crystal & symmetry & system & method & remark & spin density integrated over the atom's Voronoi cell [electrons] \\
\hline
polar orthorhombic HfO$_{2}$ & Pca2$_{1}$, no. 29 & defect pair of La on the Hf site and F on the O site, charge -1, spin 1/2, on the O site with 3 Hf at a mean 2.10 Å, about C1 symmetry, nucleus: Hf with 7 O at 2.03 to 2.26 Å, 5.74 Å from the atom with the most spin & PBEsol on HSE06 geometries & this charge is never the stable one; the electron may be partly the host's own & 0.005 \\